First-principles data

Q: What does r²SCAN give for a Zn atom (neighbours O at 1.98, 1.99, 2.00, 2.23 and 2.34 Å; nearest metal Zn at 2.94 Å; 4.29 Å from the defect) at interstitial H (charge 0; as H on metal; nearest metals Zn at 1.7 Å, Ga at 2.3 Å, Ga at 2.6 Å, Ga at 2.9 Å and Ga at 3.0 Å) in amorphous In-Ga-Zn oxide (In:Ga:Zn = 1:2:1) (remark: a learned potential made the glass; this form is never the stable one in HSE06)?
A: The net s spin on the atom (in its PAW sphere) is 0.002 electrons, the net p spin on the atom (in its PAW sphere) is 0.003 electrons and the net d spin on the atom (in its PAW sphere) is 0.004 electrons.

Task: estimate the ωB97X-D3(BJ) result for gaseous GeBr3I⁻ (doublet, anion of: tribromoiodogermane).
Answer: largest Br-Ge-I angle 135 degrees

Q: What does PBE0-D3(BJ) give for the gas-phase reaction SnH3Me → SnH2Me + H?
A: The bond dissociation enthalpy at 298 K is 307.3 kJ/mol and the reaction entropy at 298 K and 1 bar is 126 J/(mol K).

Task: estimate the r²SCAN result for CsCl-type RuAl(110) with an ordered adlayer of one O atom per primitive surface cell (primitive surface cell) (remark: the layer's order was imposed).
Answer: mean Al-O bond length between added atoms and the substrate 1.80 Å and mean Ru-O bond length between added atoms and the substrate 2.14 Å

Task: estimate the HSE06 on r²SCAN geometries result for an O atom (bonded to 2 In, 1 Ga and 1 Zn at 2.03 to 2.29 Å) in low-density non-crystalline InGaZnO₄ (mass density 5.24 g/cm³) (defect-free, melt-quenched sample 5) (remark: such values missed their lab check; a learned potential made the glass).
Answer: quadrupole coupling C_Q of ¹⁷O -1.82 MHz

Task: estimate the optB88-vdW//rev-vdW-DF2 result for CH3CH2CH adsorbed on Si-terminated hexagonal MoSi2(10-11) (remark: the same calculation in rev-vdW-DF2 missed its lab check).
Answer: formation energy (against CH4(g) and H2(g)) 1.50 eV

Task: estimate the RPBE ΔSCF on r²SCAN+rVV10 geometries result for a surface Ti atom (bonded to H and 8 Si; level with the adsorbate-free surface's top heavy atom) beside intact adsorbed SiHMe3 on clean C54-TiSi₂(001) slab (surface coverage 0.64 nm⁻²) (remark: its lab check passed, but had no case like this; the thin slab distorts; the surface is metastable, as it has a lower form; its calibration, in a metal, may not carry over; at best metastable, as a reacted form is lower).
Answer: core-level Ti 2p3/2 binding energy (from the Fermi level, calibrated to one measured line) 453.79 eV

Task: estimate the r²SCAN+rVV10 result for trichloro(cyclopentadienyl)hafnium adsorbed on clean molybdenum (110) surface (1.12 nm² of surface per supercell) (remark: the adsorbed molecule has a nearly broken bond).
Answer: shortest distance from the molecule's Hf to the surface's Mo 2.79 Å, shortest distance from the molecule's Cl to the surface's Mo 2.49 Å, elongation of the molecule's most stretched Hf-Cl bond on adsorption 27 % and net Bader charge of the adsorbed molecule -0.81 e

Q: What does transition-state theory on rev-vdW-DF2//r²SCAN+rVV10 give for tricarbonyl(trimethylenemethane)ruthenium adsorbed on a full inhibitor layer of trimethoxy(phenyl)silane (bound by SiPh(OMe)3 + H* → SiC8H11O2* + CH4O; 2.1 per nm²), less one molecule per cell, on a-SiO₂ slab with 4.1 surface OH per nm² (1.45 nm² of surface per supercell) (remark: not checked against measurements; one patch of a glass that a learned potential made; the reference layer relaxed to a lower form; the slab has a lower form; with estimated vibrations)?
A: The Arrhenius activation energy of molecular desorption (250 °C) is 0.57 eV, the log10 of the rate constant of molecular desorption in s⁻¹ (150 °C) is 10.7, the log10 of the rate constant of molecular desorption in s⁻¹ (250 °C) is 12.1 and the log10 of the rate constant of molecular desorption in s⁻¹ (350 °C) is 12.9.

Task: estimate the PBEsol ΔSCF on r²SCAN+rVV10 geometries result for a C atom (bonded to O and 3 C; C-O 1.41 Å, C-C 1.53 to 1.54 Å) of gaseous bis(1-dimethylamino-2-methyl-2-propoxo)germanium (Ge(dmamp)2) (isolated-molecule calculation).
Answer: core-level C 1s binding energy (from the vacuum level, calibrated to one measured line) 291.42 eV and core-level C 1s binding-energy shift (relative to C bonded to 4 H in gaseous CH4) 0.58 eV

Task: estimate the optB88-vdW on rev-vdW-DF2 geometries result for an ordered monolayer of the amine C12H27N (R-NH2 → RNH2*, R = dodecyl) on (1̄11) face of bare monoclinic ZrO₂ (remark: this kind of calculation missed its lab check).
Answer: packing density with the lowest energy per molecule (out of 2.25 and 4.51) 2.25 molecules/nm²

Q: What does transition-state theory with Eckart tunneling on r²SCAN-D4//ωB97X-D3(BJ) give for the gas-phase ligand exchange SiF4 + AlCl3 → SiClF3 + AlCl2F (remark: not checked against measurements)?
A: The log10 of the rate constant in cm³ molecule⁻¹ s⁻¹ (100 °C, high-pressure limit) is -17.1, the log10 of the rate constant in cm³ molecule⁻¹ s⁻¹ (200 °C, high-pressure limit) is -16.5, the log10 of the rate constant in cm³ molecule⁻¹ s⁻¹ (300 °C, high-pressure limit) is -16.0 and the log10 of the rate constant in cm³ molecule⁻¹ s⁻¹ (400 °C, high-pressure limit) is -15.7.